{"compound": "LuMnRbSe3", "space_group": "No. 63", "method": "r²SCAN+rVV10 shifted to the HSE06 gap", "direct absorption onset at α = 1 μm⁻¹ [eV]": 3.24, "computed optical absorption onset relative to Eg [eV]": 0.22, "direct absorption onset at α = 10 μm⁻¹ [eV]": 3.33, "direct contribution to the absorption coefficient at 589 nm [per μm]": 0.00, "ideal solar cell efficiency for a 0.5 μm thick absorber with direct absorption only [%]": 2.6}
{"compound": "mikasaite (Fe2O12S3)", "method": "r²SCAN+U shifted to the HSE06 gap", "direct absorption onset at α = 1 μm⁻¹ [eV]": 3.74, "computed optical absorption onset relative to Eg [eV]": 0.01, "direct absorption onset at α = 10 μm⁻¹ [eV]": 3.84, "direct contribution to the absorption coefficient at 589 nm [per μm]": 0.00, "ideal solar cell efficiency for a 0.5 μm thick absorber with direct absorption only [%]": 0.4}